LAK on r2SCAN geometries run on Ga₂O₃ (amorphous), O atom (bonded to 3 Ga; 2.99 Å from the defect) at an O vacancy holding one H (charge -1; as H on metal; the missing O was bonded to 3 Ga; nearest metals Ga at 1.5 Å, Ga at 1.7 Å, Ga at 2.2 Å, Ga at 2.9 Å and Ga at 3.4 Å) (remark: such values missed their lab check; a learned potential made the glass; metals trap two of the electrons, and in HSE06 such forms are almost never as stable as charge +1; includes a lasting rearrangement of the glass) finished: NQCC C_Q for ¹⁷O = 3.28 MHz
r²SCAN run on non-crystalline In-Zn oxide of metal composition In:Zn = 1:1, O atom (bonded to 3 In and 1 Zn; 3.79 Å from the defect) at interstitial H (charge +1; as a hydroxyl; nearest metals Zn at 2.4 Å, In at 2.5 Å, Zn at 2.6 Å, In at 2.6 Å and In at 2.7 Å) (remark: such values missed their lab check; a learned potential made the glass) finished: NQCC C_Q for ¹⁷O = 2.11 MHz, EFG asymmetry parameter η = 0.81
HSE06 on r2SCAN geometries run on amorphous mixed oxide of indium, gallium and zinc in the atomic proportions 2:1:1, O atom (neighbours Ga at 1.82 Å (which has 4 O), In at 2.12 Å (6 O), Zn at 2.14 Å (5 O); 3.02 Å from the defect) at an O vacancy holding one H (charge +1; as H on metal; the missing O was bonded to 2 In and 1 Ga; nearest metals In at 2.1 Å, In at 2.1 Å, Ga at 2.8 Å, Zn at 3.7 Å and Ga at 3.9 Å) (remark: such values missed their lab check; a learned potential made the glass; includes a lasting rearrangement of the glass) finished: NQCC C_Q for ¹⁷O = -4.78 MHz, EFG asymmetry parameter η = 0.51
LAK on r2SCAN geometries run on InGaZnO₄ (amorphous), O atom (bonded to 2 In, 1 Ga and 1 Zn; 3.87 Å from the defect) at an O vacancy holding one H (charge -1; as H on metal; the missing O was bonded to 2 Ga and 2 Zn; nearest metals Zn at 2.0 Å, Ga at 2.0 Å, Zn at 2.0 Å, Ga at 2.4 Å and Zn at 3.3 Å) (remark: such values missed their lab check; a learned potential made the glass; metals trap two of the electrons, and in HSE06 such forms are almost never as stable as charge +1) finished: NQCC C_Q for ¹⁷O = -2.98 MHz
HSE06 on r2SCAN geometries run on amorphous In-Ga-Zn oxide (In:Ga:Zn = 2:1:2), O atom (bonded to 1 In and 2 Ga; 1.79 Å from the defect) at interstitial H (charge +1; as a hydroxyl; nearest metals Ga at 2.3 Å, Zn at 2.5 Å, In at 2.5 Å, Ga at 2.6 Å and Zn at 2.9 Å) (remark: such values missed their lab check; a learned potential made the glass) finished: NQCC C_Q for ¹⁷O = 4.53 MHz
HSE06 on r2SCAN geometries run on amorphous In2O3, O atom (bonded to 4 In; 2.34 Å from the defect) at interstitial H (charge -1; as a hydroxyl; nearest metals In at 2.5 Å, In at 2.5 Å, In at 2.6 Å, In at 2.8 Å and In at 2.8 Å) (remark: such values missed their lab check; a learned potential made the glass; it may ionize in a larger cell; metals trap two of the electrons, and in HSE06 such forms are almost never as stable as charge +1; includes a lasting rearrangement of the glass) finished: NQCC C_Q for ¹⁷O = 4.08 MHz
HSE06 on r2SCAN geometries run on amorphous In-Ga-Zn oxide (In:Ga:Zn = 3:1:2), O atom (bonded to 2 In and 1 Ga at 1.90 to 2.20 Å), defect-free, quenched sample 2 (remark: such values missed their lab check; a learned potential made the glass) finished: NQCC C_Q for ¹⁷O = 5.39 MHz
r²SCAN run on non-crystalline In-Ga oxide of metal composition In:Ga = 3:1, O atom (bonded to 2 In and 1 Ga; 3.12 Å from the defect) at interstitial H (charge +1; as a hydroxyl; nearest metals In at 2.8 Å, Ga at 2.9 Å, In at 2.9 Å, In at 3.1 Å and In at 3.1 Å) (remark: such values missed their lab check; a learned potential made the glass; includes a lasting rearrangement of the glass; the sign means little, as η is near 1) finished: NQCC C_Q for ¹⁷O = 4.73 MHz, EFG asymmetry parameter η = 0.90
HSE06 on r2SCAN geometries run on amorphous In-Ga-Zn oxide (In:Ga:Zn = 4:2:3), O atom (bonded to 2 In and 1 Zn at 1.90 to 2.19 Å), defect-free, quenched sample 3 (remark: such values missed their lab check; a learned potential made the glass) finished: NQCC C_Q for ¹⁷O = 4.18 MHz
HSE06 on r2SCAN geometries run on non-crystalline Ga-Zn oxide of metal composition Ga:Zn = 1:1, O atom (bonded to 2 Ga and 2 Zn at 1.85 to 2.46 Å), defect-free, quenched sample 1 (remark: such values missed their lab check; a learned potential made the glass) finished: NQCC C_Q for ¹⁷O = -3.11 MHz
HSE06 on r2SCAN geometries run on non-crystalline In-Ga oxide of metal composition In:Ga = 1:2, O atom (bonded to 1 In and 2 Ga; to 2 In and 2 Ga without the defect; 2.85 Å from the defect) at interstitial H (charge -1; as a hydroxyl; nearest metals In at 2.6 Å, In at 2.7 Å, Ga at 2.9 Å, Ga at 3.0 Å and Ga at 3.2 Å) (remark: such values missed their lab check; a learned potential made the glass; metals trap two of the electrons, and in HSE06 such forms are almost never as stable as charge +1; includes a lasting rearrangement of the glass) finished: NQCC C_Q for ¹⁷O = 4.83 MHz
LAK on r2SCAN geometries run on amorphous mixed oxide of indium, gallium and zinc in the atomic proportions 3:2:1, O atom (bonded to 2 In and 1 Ga at 1.81 to 2.15 Å) (the higher in coupling of 2 such), defect-free, quenched sample 1 (remark: such values missed their lab check; a learned potential made the glass) finished: NQCC C_Q for ¹⁷O = 4.45 MHz
HSE06 on r2SCAN geometries run on non-crystalline In-Ga oxide of metal composition In:Ga = 1:1, O atom (bonded to 1 In and 2 Ga at 1.82 to 2.44 Å), defect-free, quenched sample 4 (remark: such values missed their lab check; a learned potential made the glass) finished: NQCC C_Q for ¹⁷O = 5.29 MHz
r²SCAN run on amorphous Ga-Zn oxide (Ga:Zn = 1:5), O atom (bonded to 4 Zn; 2.75 Å from the defect) at an O vacancy (charge +2; the missing O was bonded to 4 Zn; nearest metals Zn at 2.3 Å, Zn at 2.7 Å, Zn at 2.8 Å, Zn at 3.4 Å and Zn at 3.7 Å) (remark: such values missed their lab check; a learned potential made the glass) finished: NQCC C_Q for ¹⁷O = 2.26 MHz, EFG asymmetry parameter η = 0.32
HSE06 on r2SCAN geometries run on amorphous mixed oxide of indium, gallium and zinc in the atomic proportions 2:2:1, O atom (bonded to 1 In and 2 Ga; 2.79 Å from the defect) at interstitial H (charge +1; as a hydroxyl; nearest metals In at 2.3 Å, Ga at 2.6 Å, In at 2.6 Å, In at 2.7 Å and Ga at 2.9 Å) (remark: such values missed their lab check; a learned potential made the glass) finished: NQCC C_Q for ¹⁷O = 5.41 MHz
LAK on r2SCAN geometries run on amorphous mixed oxide of indium, gallium and zinc in the atomic proportions 1:3:2, O atom (bonded to 2 Ga and 1 Zn; 3.40 Å from the defect) at an O vacancy (charge 0; the missing O was bonded to 3 Ga; nearest metals Ga at 1.4 Å, Ga at 1.7 Å, Ga at 2.1 Å, Ga at 3.5 Å and Ga at 3.5 Å) (remark: such values missed their lab check; a learned potential made the glass) finished: NQCC C_Q for ¹⁷O = 5.08 MHz
r²SCAN run on amorphous mixed oxide of indium, gallium and zinc in the atomic proportions 1:1:2, O atom (bonded to 1 In and 3 Zn; 3.71 Å from the defect) at an O vacancy (charge +2; the missing O was bonded to 1 In and 3 Zn; nearest metals In at 2.1 Å, Zn at 2.3 Å, Zn at 2.5 Å, Zn at 2.8 Å and Ga at 3.4 Å) (remark: such values missed their lab check; a learned potential made the glass) finished: NQCC C_Q for ¹⁷O = -1.99 MHz, EFG asymmetry parameter η = 0.84
r2SCAN with semicore states run on amorphous Ga-Zn oxide (Ga:Zn = 5:1), O atom (bonded to 2 Ga and 1 Zn at 1.84 to 2.01 Å), defect-free, quenched sample 2 (remark: such values missed their lab check; a learned potential made the glass) finished: NQCC C_Q for ¹⁷O = 5.68 MHz
LAK on r2SCAN geometries run on amorphous In-Zn oxide (In:Zn = 1:2), O atom (bonded to 1 In and 3 Zn; 3.30 Å from the defect) at interstitial H (charge +1; as a hydroxyl; nearest metals Zn at 2.3 Å, In at 2.6 Å, In at 2.8 Å, In at 2.9 Å and Zn at 3.2 Å) (remark: such values missed their lab check; a learned potential made the glass) finished: NQCC C_Q for ¹⁷O = 2.03 MHz
HSE06 on r2SCAN geometries run on amorphous mixed oxide of indium, gallium and zinc in the atomic proportions 5:1:6, O atom (bonded to 1 In and 3 Zn; 3.26 Å from the defect) at an O vacancy (charge 0; the missing O was bonded to 1 In and 3 Zn; nearest metals In at 1.5 Å, Zn at 1.5 Å, Zn at 2.4 Å, Zn at 2.9 Å and In at 3.5 Å) (remark: such values missed their lab check; a learned potential made the glass; it may ionize in a larger cell) finished: NQCC C_Q for ¹⁷O = 2.49 MHz
r²SCAN run on amorphous mixed oxide of indium, gallium and zinc in the atomic proportions 1:1:4, O atom (of a hydroxyl; neighbours Zn at 2.03 Å (which has 4 O), Zn at 2.05 Å (4 O), Zn at 2.10 Å (4 O); H at 1.003 Å; 1.0 Å from the defect) at interstitial H (charge -1; as a hydroxyl; nearest metals Zn at 2.5 Å, Zn at 2.5 Å, Zn at 2.5 Å, Zn at 2.6 Å and Zn at 3.1 Å) (remark: such values missed their lab check; a learned potential made the glass; metals trap two of the electrons, and in HSE06 such forms are almost never as stable as charge +1) finished: NQCC C_Q for ¹⁷O = -3.96 MHz, EFG asymmetry parameter η = 0.48
r²SCAN run on amorphous In-Ga-Zn oxide (In:Ga:Zn = 5:1:3), O atom (bonded to 2 In and 1 Zn; 2.90 Å from the defect) at an O vacancy holding one H (charge -1; as H on metal; the missing O was bonded to 2 In, 1 Ga and 1 Zn; nearest metals In at 1.8 Å, In at 1.9 Å, In at 2.7 Å, In at 3.3 Å and Ga at 3.6 Å) (remark: such values missed their lab check; a learned potential made the glass; it may ionize in a larger cell; metals trap two of the electrons, and in HSE06 such forms are almost never as stable as charge +1) finished: NQCC C_Q for ¹⁷O = 3.31 MHz, EFG asymmetry parameter η = 0.81
r²SCAN run on non-crystalline In-Zn oxide of metal composition In:Zn = 1:3, O atom (bonded to 1 In and 3 Zn at 1.96 to 2.10 Å), defect-free, quenched sample 3 (remark: such values missed their lab check; a learned potential made the glass) finished: NQCC C_Q for ¹⁷O = 1.53 MHz, EFG asymmetry parameter η = 0.34